monoclinic BiSbS2Te in No. 10 by vdW-DF2 → volume 32 A^3/atom
tetragonal LiSr2NS in No. 123 by TPSS → formation enthalpy -1.2 eV atom⁻¹